Simulation summary

| compound | symmetry | system | theory | dNN(S–In) [Å] | spring constant for stretching between sulfur and the closest indium atom [eV/Å²] | d(S–In) for the 2nd closest In atom [Å] | S–In stretching force constant for the 2nd nearest In atom [eV/Å²] | S–In distance (3rd nearest In atom) [Å] | S–In bond-stretching force constant k (3rd closest In atom) [eV/Å²] |
|---|---|---|---|---|---|---|---|---|---|
| bixbyite In2O3 | Ia-3 | S on O's site, neutral | PBEsol | 2.35 | 10.3 | 2.42 | 7.8 | 2.43 | 7.3 |